Computed values

TaNbO5 in #31 by HSE06@PBE => theoretical lowest direct band-gap energy E_dir 4.694 eV
ordered Si0.5Ge0.375Sn0.125 in #25, neutral vacancy on the Ge sublattice (V_Ge) (next to 2 Ge and 2 Sn), vs. pure elements, 32 atoms/cell by LAK (remark: doubtful: it includes the strain energy of another functional's geometry) => E_f 1.74 eV
KVH3 in #221, Cr incorporated on the vanadium sublattice (Cr_V), 1 in every 8 substituted by RPBE => net spin magnetization integrated over the cell 1 μB, largest local magnetic moment (spin contribution) 3.448 μB
WSiC2 in #186, Ga incorporated on the Si sublattice (Ga_Si), 1 in every 8 substituted by PET-OMAD-S (machine-learned potential) => energy of substitution 1.26 eV
RuAl2 in #164, (10-10) facet, 14.8 Å thick layer by PET-OMat-S (machine-learned potential) => surface energy σ 1.52 J/m^2
ordered W0.5Mo0.5Se2 in #59 by r²SCAN+D3(BJ)-ATM => volume per atom 20.8 Å³/atom
MnFe2Co2 in #12 by MEAM (force field) (remark: doubtful: it relaxed to a cell whose proportions differ from the given one's by over 8%; without LO-TO splitting) => top zone-centre optical mode 287 cm⁻¹
InGaAl2P4 in #111, neutral vacancy on the In sublattice (V_In), vs. pure elements, 32 atoms/cell by PBE => E_f 4.15 eV
Al3GaP2N2 in #36 by r²SCAN (remark: doubtful: it includes the strain energy of another functional's geometry) => mixing energy relative to Al3GaN4 and Al3GaP4 in the P63mc structure 193.9 meV per atom
6H-CdI2 in #156 by PBE+D3(BJ) => a-axis lattice constant 4.247 Å, c lattice constant 20.45 Å
ordered SnSe0.75S1.25 in #8, two-dimensional crystal, 2 layers thick by LDA (remark: doubtful) => electron affinity (EA) 5.52 eV
Ga3As2Bi in #8 by PBE (remark: doubtful) => VRH shear modulus G 28.60 GPa, Hill-averaged Young's modulus 72.14 GPa, isotropic Poisson ratio (VRH) 0.261